First-principles data

Q: What does r2SCAN meta-GGA give for the (110) surface of CaAg2TeSe4 (space group Imma) (8.5 Å film)?
A: The nearest-neighbor distance averaged over all atoms is 2.690 Å, the film thickness measured between the outermost atomic centers is 6.229 Å and the minimum interatomic distance is 2.556 Å.

Q: What does DFT (PBEsol) give for orthorhombic Mn2 Ni1 Pt6 (space group No. 69) (remark: not the ground state)?
A: The volume per atom is 14.0 Å^3/atom.

Q: What does HSE06 hybrid DFT give for Be2Ge2PSb3 (space group C2)?
A: The directionally averaged hole effective mass (harmonic mean) is 0.167 m_e.

Q: What does HSE06 hybrid DFT give for trigonal K1 Na1 Rb1 Sb1 (10-10) (space group No. 164) (14.6 Å thick) (remark: doubtful: the gap is so narrow that the bands may be crossed or inverted)?
A: The computed lowest direct band-gap energy E_dir is 0.065 eV.

Task: estimate the MACE-MPA-0 (machine-learned potential) result for trigonal Nb1 W2 (10-10) (space group No. 164) (7.8 Å thick).
Answer: surface energy per unit area 3.19 J/m²

Task: estimate the DFT-LDA result for cubic Cu1 Mg1 Ni1 Y1 (110) (space group No. 216) (4.6 Å thick).
Answer: electron work function 2.52 eV

Task: estimate the HISS result for HfTiPd4Al2 (space group P-6m2).
Answer: average DOS within approximately ±0.2 eV of the Fermi level 0.420 states/eV per atom

Q: What does PBEsol+D3(BJ) give for monoclinic Bi5 S12 Sb3 (space group No. 6) (remark: doubtful: it includes the strain energy of another functional's geometry)?
A: The formation enthalpy is -0.50 eV/atom.

Q: What does DFT (PBEsol) give for tetragonal Ge2 Nb1 Ru3 (101) (space group No. 123) (5.7 Å thick)?
A: The computed energy band gap is 0.00 eV.

Task: estimate the v2-sregTM result for tetragonal Au1 Ga2 Ir1 La1 (100) (space group No. 129) (4.3 Å thick).
Answer: average DOS within approximately ±0.2 eV of the Fermi level 0.468 states/eV per atom

Task: estimate the r²SCAN+SOC result for a Si dopant on a Ge site (site 1 of 3) in hexagonal Ge7 Ni12 Pt2 (space group No. 174) (substitution level 1/14).
Answer: average DOS within approximately ±0.4 eV of the Fermi level 0.436 states/eV per atom

Q: What does r²SCAN+D3(BJ) give for a Hg dopant on a Zn site in monoclinic Ga2 Ti5 Zn1 (space group No. 12) (substitution level 1/4)?
A: The ΔE_sub is 0.10 eV.

Q: What does DFT (PBEsol) give for trigonal Pb6 S1 Te5 (10-10) (space group No. 164) (7.8 Å thick)?
A: The surface energy per unit area is 0.42 J/m².

Task: estimate the r²SCAN+SOC result for the (100) surface of Sr2Pd2Ag (space group P4/mbm) (18.5 Å film).
Answer: average DOS within approximately ±0.2 eV of the Fermi level 0.425 states/eV per atom

Q: What does rigid-ion Morse (force field) give for tetragonal Li2 O1 (110) (space group No. 136) (12.1 Å thick)?
A: The surface energy per unit area is 0.61 J/m².

Q: What does r2SCAN meta-GGA give for monoclinic As1 Sc3 Te3 (space group No. 11)?
A: The a-axis lattice constant is 8.197 Å, the length of lattice vector b is 4.038 Å and the lattice parameter c is 11.45 Å.

Q: What does r2SCAN meta-GGA give for orthorhombic Bi1 Sb3 Sc5 Te1 (space group No. 63)?
A: The D_calc is 5.951 g/cm^3, the nearest-neighbor distance averaged over all atoms is 2.937 Å, the a-axis lattice constant is 5.914 Å, the length of lattice vector b is 29.57 Å, the lattice parameter c is 5.914 Å and the average bond length from Bi to its 6 closest atoms is 2.966 Å.

Task: estimate the TASK result for HfTeHI (space group R3m).
Answer: directionally averaged hole effective mass (harmonic mean) 0.605 m_e

Q: What does DFT (PBEsol) give for a neutral vacant Zn site (site 1 of 2) in tetragonal Ge1 Sb4 Zn3 (space group No. 121) (32-site supercell, all Δμ = 0 relative to the elemental phases)?
A: The formation enthalpy is 1.15 eV.

Q: What does r2SCAN meta-GGA give for orthorhombic Ge4 Pb1 Si10 Sn1 (space group No. 38)?
A: The formation enthalpy is 0.11 eV/atom.

Task: estimate the PET-OMAD-S+D3(BJ) (machine-learned potential) result for tetragonal Ag2 Ge1 Hg1 Te4 (space group No. 121).
Answer: formation enthalpy 0.05 eV/atom

Q: What does PET-OMAD-S (machine-learned potential) give for monoclinic Cd3 Mg1 S3 Se2 Zn1 (space group No. 8)?
A: The volume per atom is 24.4 Å^3/atom.

Task: estimate the optPBE-vdW result for a Ni dopant on a Co site in cubic Co2 Zn1 Zr1 (space group No. 225) (substitution level 1/16).
Answer: average DOS within approximately ±0.4 eV of the Fermi level 0.612 states/eV per atom

Q: What does r²SCAN+SOC give for a Cu dopant on an Ag site in orthorhombic Ag1 Au2 Pd5 (space group No. 55) (substitution level 1/4)?
A: The average DOS within approximately ±0.4 eV of the Fermi level is 1.008 states/eV per atom.